Calculated properties

Crystal  Symmetry  Case  Functional  Mean outward relaxation of the nearest neighbours around the defect [Å]  Largest host-atom relaxation distance [Å]
Sr3CaFe4O12  Amm2  neutral V_O (site 5 of 5), 40-atom cell  DFT-r2SCAN  0.043  0.445
AgCu5  P4/mmm  neutral Cu_Ag, 54-atom cell  DFT-r2SCAN  -0.051  0.052